Within PBEsol on r²SCAN+rVV10 geometries, a freestanding Hf₀.₅Zr₀.₅O₂ membrane with (001) faces and 6 cation layers, derived from the monoclinic P21/c polymorph (Hf and Zr planes in alternation, 2×1 cell, bare slab, 2 Dy substituted for Hf and 1 O vacancy per 53 Å² cell, dopants at mid-thickness) (remark: not checked against measurements) is found to have an E_sol per Dy (bixbyite Dy₂O₃ → monoclinic HfO₂) of 0.543 eV per Dy.